First-principles data

With HSE06 ΔSCF on r²SCAN+rVV10 geometries, we obtain for a Ti atom (in Cl3Ti; bonded to 3 Cl, and to 3 O of the surface) of the adsorbed product of the step O-H* + TiCl4 → O-TiCl3* + HCl on hydroxylated β-Ga2O3(010) surface with 5.8 terminal and 5.8 bridging OH groups per nm² (coverage 0.73 per nm²) (remark: its lab check passed, but had no case like this; its calibration, in a metal, may not carry over; the product may have lower forms; less sure, as electrons probably drifted into a level that the hole pulls down; less sure for a transition metal in a compound) a Ti 2p3/2 BE (vs. E_vac of the adsorbate-free surface, one-point calibration to experiment) of 463.71 eV. With r²SCAN ΔSCF on r²SCAN+rVV10 geometries, we obtain for a surface Ti atom (bonded to 5 N, and to N of the adsorbate; level with the adsorbate-free surface's top heavy atom; one of 3 alike) beside the adsorbed product of the step W(NtBu)2(NMe2)2 → W(NtBu)2(NMe2)* + NMe2* on bare, unpassivated (100) TiN (coverage 0.86 per nm²) (remark: its lab check passed, but had no case like this; its calibration, in a metal, may not carry over; the product may have lower forms) a Ti 2p3/2 core-level binding energy (CLBE, Fermi-level reference, aligned to one measured peak) of 454.97 eV. Calculations on a Ti atom (bonded to 4 O, and to 2 Si of the surface) of intact adsorbed Ti(OiPr)4 on TiSi2(001) (Strukturbericht C54, clean surface) (coverage 0.64 per nm²) with RPBE ΔSCF on r²SCAN+rVV10 geometries (remark: its lab check passed, but had no case like this; the thin slab distorts; the surface is metastable, as it has a lower form; its calibration, in a metal, may not carry over; less sure for a transition metal in a compound) yield a Ti 2p3/2 core-level binding energy (CLBE, Fermi-level reference, aligned to one measured peak) of 455.24 eV. With PBEsol ΔSCF on r²SCAN+rVV10 geometries, we obtain for a Ti atom (in Cl3Ti; bonded to 3 Cl, and to O of the surface) of the adsorbed product of the step O-H* + TiCl4 → O-TiCl3* + HCl on GaAs(110) with coadsorbed OH and H, one on each first-layer Ga and As atom, respectively (coverage 0.74 per nm²) (remark: its lab check passed, but had no case like this; the surface is metastable, as it has a lower form; its calibration, in a metal, may not carry over; the product may have lower forms; less sure, as electrons probably drifted into a level that the hole pulls down; less sure for a transition metal in a compound) a Ti 2p3/2 BE (vs. E_vac of the adsorbate-free surface, one-point calibration to experiment) of 461.74 eV. With HSE06 ΔSCF on r²SCAN+rVV10 geometries, we obtain for a surface Ti atom (bonded to 5 O, and to O of the adsorbate; 2.6 Å below the adsorbate-free surface's top heavy atom) beside reacted MoO2Cl2 (turned into Cl2FMoO2 (with F from the slab, on F and Ti)) on fluorinated anatase TiO2(101), with 5.2 terminal F and 5.2 bridging F per nm² (coverage 0.86 per nm²) (remark: its lab check passed, but had no case like this; its calibration, in a metal, may not carry over; other products may be lower; functionals disagree widely; less sure for a transition metal in a compound) a Ti 2p3/2 BE (vs. E_vac of the adsorbate-free surface, one-point calibration to experiment) of 465.70 eV. With PBEsol ΔSCF on r²SCAN geometries, we obtain for a Ti atom (bonded to 5 N at 2.05 to 2.13 Å and 1 O at 2.14 Å; bonded to the added O; 2.1 Å into the electrode from the electrode's outer plane) at interstitial O (2.3 Å into the electrode from the electrode's outer plane) in a stack of TiN(001)/monoclinic HfO2(010)/TiN(001) capacitor (remark: atoms' shifts narrowly missed their lab check; one small model of the interface; the stack has a lower, rebuilt form; includes a wider rearrangement of the stack; atoms move off their sites) a Ti 2p3/2 core-electron binding energy (CEBE) from the Fermi level, with one-line calibration to experiment of 455.43 eV, a Ti 2p binding energy shift with respect to the average peak position within the electrode without the defect of -0.09 eV, a Ti 2p core-level shift in the initial-state approximation, relative to the average for atoms inside the electrode in the absence of the defect of -0.04 eV and a screening term of ΔBE(Ti 2p) vs. avg. BE inside the electrode without the defect of -0.05 eV. Calculations on a Ti atom (bonded to 4 N, and to O of the surface) of intact adsorbed Ti(NMe2)4 on hydroxylated (-111) face of monoclinic-phase ZrO2 bearing 4.5 bridging OH groups per square nanometer (coverage 0.75 per nm²) with r²SCAN ΔSCF on r²SCAN+rVV10 geometries (remark: its lab check passed, but had no case like this; its calibration, in a metal, may not carry over; a bond of the surface opens; less sure for a transition metal in a compound) yield a Ti 2p3/2 BE (vs. E_vac of the adsorbate-free surface, one-point calibration to experiment) of 460.90 eV. With r²SCAN ΔSCF on r²SCAN+rVV10 geometries, we obtain for a Ti atom (in I3Ti; bonded to 3 I, and to 4 Rh of the surface) of reacted TiI4 (split into I3Ti (on Rh) and I (on Rh)) on Rh(111) (clean surface) (coverage 1.01 per nm²) (remark: its lab check passed, but had no case like this; its calibration, in a metal, may not carry over; other products may be lower; less sure for a transition metal in a compound) a Ti 2p3/2 core-level binding energy (CLBE, Fermi-level reference, aligned to one measured peak) of 454.43 eV. Calculations on a Ti atom (bonded to 4 Br, and to 4 Ir of the surface) of intact adsorbed TiBr4 on Ir(111) (clean surface) (coverage 0.98 per nm²) with RPBE ΔSCF on r²SCAN+rVV10 geometries (remark: its lab check passed, but had no case like this; its calibration, in a metal, may not carry over; less sure for a transition metal in a compound) yield a Ti 2p3/2 core-level binding energy (CLBE, Fermi-level reference, aligned to one measured peak) of 454.99 eV. With LAK ΔSCF on r²SCAN geometries, we obtain for a Ti atom (bonded to 3 N at 2.04 to 2.13 Å, 1 O at 2.25 Å and 1 Si at 2.57 Å; bonded to the added Si; in the electrode's outer plane that the polarization points towards) at Si on Zr's site (2.1 Å into the orthorhombic Hf0.5Zr0.5O2 from the electrode's outer plane that the polarization points towards) in a stack of orthorhombic Hf0.5Zr0.5O2 between TiN(111) electrodes (remark: atoms' shifts narrowly missed their lab check; one small model of the interface; includes a wider rearrangement of the stack; atoms move off their sites; the stack's own moments are left out) a Ti 2p3/2 core-electron binding energy (CEBE) from the Fermi level, with one-line calibration to experiment of 454.40 eV and a Ti 2p binding energy shift with respect to the average peak position within the electrode without the defect of -0.58 eV.